Calculated properties

Formula; Symmetry; Functional; Remark; Result
ZnAg₂SiS₄; Pc, monoclinic; DFT (r2SCAN); signs depend on the cell's orientation; "piezoelectric strain coefficient d31 0.0 pC/N; piezoelectric strain coefficient d32 -0.6 pC/N; piezoelectric strain coefficient d33 0.7 pC/N; piezoelectric strain coefficient d35 8.3 pC/N"
magnesium tin nitride; Pna2₁, orthorhombic; DFT (r2SCAN); signs depend on the cell's orientation; "piezoelectric strain coefficient d15 -6.4 pC/N; piezoelectric strain coefficient d24 -5.3 pC/N; piezoelectric strain coefficient d31 -3.4 pC/N; piezoelectric strain coefficient d32 -4.3 pC/N; piezoelectric strain coefficient d33 8.8 pC/N"
PtGdSb; F4̄3m, cubic; r2SCAN and HSE06; signs depend on the cell's orientation; piezoelectric strain coefficient d14 6.5 pC/N
Re₂VO₉; Cmc2₁, orthorhombic; r2SCAN+U+rVV10 and HSE06; signs depend on the cell's orientation; "piezoelectric strain coefficient d15 -5.1 pC/N; piezoelectric strain coefficient d24 2.1 pC/N; piezoelectric strain coefficient d31 0.5 pC/N; piezoelectric strain coefficient d32 5.0 pC/N; piezoelectric strain coefficient d33 -4.1 pC/N"
AgCd2AlTe4; I-42m; r2SCAN+rVV10 and r2SCAN; signs depend on the cell's orientation; "piezoelectric strain coefficient d14 -7.0 pC/N; piezoelectric strain coefficient d36 -3.0 pC/N"
Be₂PN₃; Cmc2₁, orthorhombic; DFT (r2SCAN); signs depend on the cell's orientation; "piezoelectric strain coefficient d15 0.7 pC/N; piezoelectric strain coefficient d24 1.1 pC/N; piezoelectric strain coefficient d31 0.2 pC/N; piezoelectric strain coefficient d32 0.0 pC/N; piezoelectric strain coefficient d33 -0.1 pC/N"
SnIn₂Se₅; P1, triclinic; r2SCAN+rVV10 and r2SCAN; signs depend on the cell's orientation; "piezoelectric strain coefficient d31 -2.9 pC/N; piezoelectric strain coefficient d32 0.0 pC/N; piezoelectric strain coefficient d33 5.3 pC/N; piezoelectric strain coefficient d34 7.5 pC/N; piezoelectric strain coefficient d35 25.0 pC/N; piezoelectric strain coefficient d36 11.9 pC/N"
Al₂Sr₂GeO₇; P2₁, monoclinic; DFT (r2SCAN); signs depend on the cell's orientation; "piezoelectric strain coefficient d14 -0.3 pC/N; piezoelectric strain coefficient d16 0.8 pC/N; piezoelectric strain coefficient d21 0.0 pC/N; piezoelectric strain coefficient d22 0.0 pC/N; piezoelectric strain coefficient d23 -0.5 pC/N; piezoelectric strain coefficient d25 6.1 pC/N"
Nd3WO6(BO3); P63; DFT (r2SCAN); signs depend on the cell's orientation; "piezoelectric strain coefficient d14 -3.0 pC/N; piezoelectric strain coefficient d15 8.6 pC/N; piezoelectric strain coefficient d31 0.9 pC/N; piezoelectric strain coefficient d33 2.2 pC/N"
Cs₂Hg₃I₈·H₂O; Cm, monoclinic; r2SCAN+rVV10 and r2SCAN; signs depend on the cell's orientation; "piezoelectric strain coefficient d11 -4.0 pC/N; piezoelectric strain coefficient d12 0.9 pC/N; piezoelectric strain coefficient d13 2.9 pC/N; piezoelectric strain coefficient d15 -0.7 pC/N; piezoelectric strain coefficient d24 -12.0 pC/N; piezoelectric strain coefficient d26 16.3 pC/N"
CaLaCrSnO6; Pc; r2SCAN+U and HSE06; signs depend on the cell's orientation; "piezoelectric strain coefficient d11 1.0 pC/N; piezoelectric strain coefficient d12 -0.7 pC/N; piezoelectric strain coefficient d13 -0.6 pC/N; piezoelectric strain coefficient d15 0.0 pC/N; piezoelectric strain coefficient d24 0.2 pC/N; piezoelectric strain coefficient d26 -0.6 pC/N"
V₇TiO₁₂; P1, triclinic; r2SCAN+U and HSE06; signs depend on the cell's orientation; "piezoelectric strain coefficient d21 -1.1 pC/N; piezoelectric strain coefficient d22 -1.9 pC/N; piezoelectric strain coefficient d23 1.3 pC/N; piezoelectric strain coefficient d24 -0.6 pC/N; piezoelectric strain coefficient d25 13.4 pC/N; piezoelectric strain coefficient d26 6.7 pC/N"
NiBaC₂; Amm2, orthorhombic; DFT (r2SCAN); signs depend on the cell's orientation; "piezoelectric strain coefficient d15 -0.7 pC/N; piezoelectric strain coefficient d24 -0.6 pC/N; piezoelectric strain coefficient d31 2.7 pC/N; piezoelectric strain coefficient d32 3.7 pC/N; piezoelectric strain coefficient d33 -3.6 pC/N"
niobium oxytriiodide; C2, monoclinic; r2SCAN+rVV10 and r2SCAN; signs depend on the cell's orientation; "piezoelectric strain coefficient d14 0.0 pC/N; piezoelectric strain coefficient d16 -3.5 pC/N; piezoelectric strain coefficient d21 4.5 pC/N; piezoelectric strain coefficient d22 -39.2 pC/N; piezoelectric strain coefficient d23 10.3 pC/N; piezoelectric strain coefficient d25 2.6 pC/N"
TbNiSO₇H₃; P2₁2₁2₁, orthorhombic; r2SCAN+U and HSE06; signs depend on the cell's orientation; "piezoelectric strain coefficient d14 -3.2 pC/N; piezoelectric strain coefficient d25 -3.9 pC/N; piezoelectric strain coefficient d36 -1.2 pC/N"
ScCuTe₂; R3m, rhombohedral; r2SCAN+rVV10 and r2SCAN; signs depend on the cell's orientation; "piezoelectric strain coefficient d15 12.5 pC/N; piezoelectric strain coefficient d22 -6.8 pC/N; piezoelectric strain coefficient d31 1.5 pC/N; piezoelectric strain coefficient d33 -0.8 pC/N"